Computed values

compound & system & method & remark & result \\
\hline
Ti_Zn-H complex near the a-HfO$_2$/a-InGaZn$_4$O$_7$ interface & within non-crystalline InGaZn$_4$O$_7$, 2.0 Å from interface no. 1 & HSE06 & one site in one model; an unsure charge correction; not checked against measurements & passivation reaction energy referenced to H$_2$ molecules, with the Fermi level at mid-gap of amorphous InGaZn$_4$O$_7$ (negative = exothermic) -1.90 eV \\
O vacancy with 2 added H atoms near the amorphous Al$_2$O$_3$/amorphous InGa$_3$Zn$_2$O$_8$ interface & within non-crystalline InGa$_3$Zn$_2$O$_8$, 4.9 Å from interface no. 1 & HISS & one site in one model; a lower structure may be missing; the passivant doesn't stay bonded at the defect; a nearby site is lower; a lower state of another sort isn't counted; includes a wider rearrangement of the stack; an unsure charge correction; not checked against measurements & passivation reaction energy referenced to H$_2$ molecules, with the Fermi level at mid-gap of amorphous InGa$_3$Zn$_2$O$_8$ (negative = exothermic) -3.69 eV \\
N_O-H complex near the a-Al$_2$O$_3$/a-InGaZnO$_4$ interface & within non-crystalline InGaZnO$_4$, 2.7 Å from interface no. 2 & HSE06 & one site in one model; includes a wider rearrangement of the stack; an unsure charge correction; its depth differs with its charge; not checked against measurements & passivation reaction energy referenced to H$_2$ molecules, with the Fermi level at mid-gap of amorphous InGaZnO$_4$ (negative = exothermic) -2.03 eV \\
Si vacancy with added 3 H near the interface of SiO2 on the polar faces of 4H-SiC & 3.2 Å into the 4H-SiC from its (0001) silicon-face interface with SiO$_2$ (interface 1) & HISS & one site in one model; the defect moves or rebonds away from this site; not checked against measurements & defect passivation energy (products minus reactants) for a molecular H$_2$ reservoir, with E$_F$ midway between the VBM and CBM of 4H-SiC -5.50 eV \\
an O vacancy with added H near the interface of amorphous Al2O3 on bixbyite In2O3(001) & 2.4 Å into the bixbyite In2O3 from interface 1 & HISS & one site in one model; the passivant doesn't stay bonded at the defect; its depth differs with its charge; not checked against measurements & passivation energy (negative if exothermic) referenced to molecular H$_2$, for E$_F$ at mid-gap in bixbyite In$_2$O$_3$ -1.59 eV \\
O vacancy with 2 H added, near the interface between amorphous SiO$_2$ and the amorphous InGaZnO$_4$ beneath it (model 2) & within non-crystalline SiO$_2$, 1.8 Å from interface no. 2 & r²SCAN & one site in one model; the passivant doesn't stay bonded at the defect; its depth differs with its charge; not checked against measurements & passivation reaction energy referenced to H$_2$ molecules, with the Fermi level at mid-gap of amorphous InGaZnO$_4$ (negative = exothermic) -1.67 eV \\
N_Si–H complex near the Si(001)/SiO$_2$ interface & at a depth of 2.8 Å in the Si from interface 1 & HSE06 & one site in one model; includes a wider rearrangement of the stack; not checked against measurements & E(products) − E(reactants) for passivation by atom exchange with molecular H$_2$, with ε$_F$ at silicon midgap -0.88 eV \\
O vacancy with 2 added H atoms near the amorphous HfO$_2$/amorphous InGa$_3$Zn$_2$O$_8$ interface & within non-crystalline InGa$_3$Zn$_2$O$_8$, 6.3 Å from interface no. 1 & r²SCAN & one site in one model; a nearby site is lower; a lower state of another sort isn't counted; a lower structure may be missing; the passivant doesn't stay bonded at the defect; the defect moves or rebonds away from this site; includes a wider rearrangement of the stack; not checked against measurements & passivation reaction energy referenced to H$_2$ molecules, with the Fermi level at mid-gap of amorphous InGa$_3$Zn$_2$O$_8$ (negative = exothermic) -3.03 eV \\